Within r2SCAN, tetragonal SrPd2Ga2 in P4/nmm is found to have a Fermi-level DOS projected onto Sr 4d orbitals (per eV per Sr atom) of 0.44, a Fermi-level DOS projected onto Pd 4d orbitals (per eV per Pd atom) of 0.25, a Fermi-level DOS projected onto Ga 4s orbitals (per eV per Ga atom) of 0.072 and a Fermi-level DOS projected onto Ga 4p orbitals (per eV per Ga atom) of 0.57.

Zr3Te in P4/mmm was studied in r2SCAN, where its Fermi-level DOS projected onto Zr 4d orbitals (per eV per Zr atom) equals 0.80, its Fermi-level DOS projected onto Te 5s orbitals (per eV per Te atom) equals 0.025 and its Fermi-level DOS projected onto Te 5p orbitals (per eV per Te atom) equals 0.072.

Within r2SCAN, hexagonal GdCd2 in P6/mmm is found to have a Fermi-level DOS projected onto Gd 5d orbitals (per eV per Gd atom) of 1.16, a Fermi-level DOS projected onto Gd 4f orbitals (per eV per Gd atom) of 0.042 and a Fermi-level DOS projected onto Cd 4d orbitals (per eV per Cd atom) of 0.011.

monoclinic SrAu2Bi3 in C2/m was studied in r²SCAN+rVV10, where its Fermi-level DOS projected onto Sr 4d orbitals (per eV per Sr atom) equals 0.55, its Fermi-level DOS projected onto Au 5d orbitals (per eV per Au atom) equals 0.12, its Fermi-level DOS projected onto Bi 6s orbitals (per eV per Bi atom) equals 0.038 and its Fermi-level DOS projected onto Bi 6p orbitals (per eV per Bi atom) equals 0.72.

Within r2SCAN, cubic HfRhZnAl in F-43m is found to have a Fermi-level DOS projected onto Hf 5d orbitals (per eV per Hf atom) of 0.61, a Fermi-level DOS projected onto Rh 4d orbitals (per eV per Rh atom) of 0.35, a Fermi-level DOS projected onto Zn 3d orbitals (per eV per Zn atom) of 0.019 and a Fermi-level DOS projected onto Al 3p orbitals (per eV per Al atom) of 0.21.

infinite-layer SrCuO2 was studied in r2SCAN, where its Fermi-level DOS projected onto Sr 4d orbitals (per eV per Sr atom) equals 0.001, its Fermi-level DOS projected onto Cu 3d orbitals (per eV per Cu atom) equals 0.089 and its Fermi-level DOS projected onto O 2p orbitals (per eV per O atom) equals 0.047.

Within r²SCAN+rVV10, rhombohedral K2AgSn3S8 in R3m is found to have a Fermi-level DOS projected onto Ag 4d orbitals (per eV per Ag atom) of 0.43, a Fermi-level DOS projected onto Sn 5s orbitals (per eV per Sn atom) of 0.003, a Fermi-level DOS projected onto Sn 5p orbitals (per eV per Sn atom) of 0.004 and a Fermi-level DOS projected onto S 3p orbitals (per eV per S atom) of 0.19.

Within r2SCAN, orthorhombic Y7Ge3N2 in Cmmm is found to have a Fermi-level DOS projected onto Y 4d orbitals (per eV per Y atom) of 0.67, a Fermi-level DOS projected onto Ge 4s orbitals (per eV per Ge atom) of 0.022, a Fermi-level DOS projected onto Ge 4p orbitals (per eV per Ge atom) of 0.16 and a Fermi-level DOS projected onto N 2p orbitals (per eV per N atom) of 0.057.